Calculated properties

[r²SCAN] K2CuVSe4 [Fddd, no. 70], neutral vacant copper site, Cu-rich chemical potentials: defect formation energy = 1.34 eV
[r2SCAN+U] Ba4La8Zn3FeO20 [P-42m, no. 111], neutral vacant zinc site, Zn-rich chemical potentials: defect formation energy = 1.82 eV
[r²SCAN] barium digermanate [Cmce, no. 64], neutral vacant oxygen site, O-rich chemical potentials: defect formation energy = 3.15 eV
[r²SCAN] Zr5Pt2In4 [Pnma, no. 62], neutral vacant zirconium site, Zr-rich chemical potentials: defect formation energy = 1.27 eV
[r²SCAN] RuP3O9 [P-1, no. 2], neutral vacant oxygen site, O-rich chemical potentials: defect formation energy = 3.44 eV
[r²SCAN] Ti17Ru31Ge16 [I-43m, no. 217], neutral vacant titanium site, Ti-rich chemical potentials: defect formation energy = 0.30 eV
[r²SCAN] Ca2Cd15Al2Si6O32 [P-1, no. 2], neutral vacant cadmium site, Cd-rich chemical potentials: defect formation energy = 3.05 eV
[r²SCAN] xenotime-type scandium arsenate, neutral vacant oxygen site, O-rich chemical potentials: defect formation energy = 2.69 eV
[r²SCAN] Mg5CdO6 [C2/m, no. 12], neutral vacant oxygen site, O-rich chemical potentials: defect formation energy = 5.77 eV
[r²SCAN] BaAgGe [P6_3/mmc, no. 194], neutral vacant barium site, Ba-rich chemical potentials: defect formation energy = 3.84 eV
[r²SCAN] HgZr(BO3)2 [R-3], neutral O vacancy, O-rich: defect formation energy = 4.47 eV
[r²SCAN] NaSr4GeSe4 [P-4, no. 81], neutral vacant selenium site, Se-rich chemical potentials: defect formation energy = 4.94 eV